Simulation summary

1. MnIr3Al2 (10-10) [P-3m1], 11.0 Å thick: HSE06 net magnetization 0.73 μB per atom